Calculated properties

In4PAsSb2 (space group P-42m); DFT-HSE06; calculated minimum direct band gap: 0.197 eV
Mg5HgO6 (space group P2/m); M06; calculated minimum direct band gap: 4.089 eV
orthorhombic Ti4Pt4Pb3Si (space group Pmm2); DFT-HSE06; calculated minimum direct band gap: 1.089 eV
Cu2HgGeS2Te2 (space group Fmm2), -1.6% biaxial strain in the (010) plane; DFT-HSE06 (remark: doubtful); calculated minimum direct band gap: 0.630 eV